DFT results

Within DFT (r2SCAN), HfZr2TiTe8 (P2/m) is found to have a density of states within about 0.4 eV of the Fermi energy of 0.338 states/eV per atom.
Al2In3P3Sb2 (No. 8) was studied in DFT-PBEsol, where its average volume per atom equals 26 Å³/atom.